{"formula": "Ag4Sr", "sg": "I4/mmm, tetragonal", "case": "neutral vacancy on the Ag sublattice (V_Ag) (5-fold site), 25-site supercell, μ_Ag at the Ag-rich limit", "xc": "GGA-PBEsol", "defect formation energy [eV]": 0.61}